Computed values

PBEsol predicts that Ga substituting for Zn in HgZnSe2 in I-42d (1 in 8) has a substitution energy of 0.63 eV. r²SCAN+D3(BJ) predicts that a neutral Mg-on-Au antisite in KMgAuSe2 in P2/c (30-atom cell, from the pure elements) (remark: doubtful) has a formation energy E_f of -0.55 eV. MEAM (force field) predicts that Cu4Pt3 in I4/mmm has a volume of 13.3 Å3/atom. MS-B86bl predicts that a (1 1 0) slab of CuCo3 in P4/mmm (8.7 Å thick film) has a net spin moment of 1.35 μB/atom. PBEsol predicts that Fe8Si in I4/mmm (remark: doubtful) has a C13 of 109.2 GPa, a C33 of 360.0 GPa, a C44 of 187.8 GPa, a max. atomic spin moment ms of 0.901 μ_B, an isotropic Poisson ratio (VRH) of 0.191 and a longitudinal sound velocity vl (polycrystalline) of 6.734 km s⁻¹. PBEsol gives a (1 0 0) slab of Cu3Ni4 in I4/mmm (6.2 Å thick film) a surface energy per unit area of 2.41 J/m². PBEsol gives a neutral titanium-site vacancy (site 3 of 4) in VTi9Si6 in P312 (supercell size: 32 atoms, reference: pure elements) a formation energy E_f of 3.29 eV. rigid-ion Morse (force field) gives a (0 0 1) slab of ZnSi2O5 in Cmcm (14.6 Å thick film) a surface energy per unit area of 1.08 J/m². N12 gives a (1 0 1) slab of Co2RhHf3 in P4/mmm (11.9 Å thick film) a D(E) averaged from about 0.2 eV below to about 0.2 eV above EF of 0.955 states/eV per atom, a spin polarization P close to the Fermi level of -7.62 % and a max. atomic spin moment ms of 1.007 μ_B. PBEsol+DMFT predicts that Cu12PtNi3 in Im-3m has a max. long-lived d moment (PM state) of 0.179 μ_B, a maximum short-time (τ = 0) d-shell moment of 0.961 μ_B and a quasiparticle mass enhancement of 1.300. HSE06 predicts that a sulfur atom occupying an oxygen lattice site (site 7 of 8) in ZrSrP2O8 in P-1 (substitution level 1/32) has a unit-cell parameter a of 5.193 Å, a lattice parameter b of 7.925 Å, a lattice parameter c of 8.017 Å, an average distance from the dopant atom to the nearest neighboring atom of 1.985 Å and a per-atom volume change ΔV/V0 of 3.085 %. PET-OMat-S (machine-learned potential) predicts that the (11-20) surface of CoPt2Ni in R-3m (6.7 Å film) has a surface energy per unit area of 2.21 J/m².